DFT results

When the reaction B2H6 → B2H5* + H* (opening one of the surface's Si-Si bonds) on H-terminated Si(100)-(2×1), one H per surface dimer atom (1.18 nm² cell) is calculated with optB88-vdW//r2SCAN+rVV10 (remark: not checked against measurements), the reaction energy before product desorption, relative to the separated reactants is 0.53 eV.
When the gas-phase reaction WOCl4(OMe2) → WOCl4 + Me2O is calculated with a collision-limit estimate on r2SCAN-D4//PBE0-D3(BJ) (remark: not checked against measurements), the log10 of an upper bound on the high-pressure rate constant in s⁻¹ at 200 °C is 11.3 and the log10 of an upper bound on the high-pressure rate constant in s⁻¹ at 300 °C is 12.4.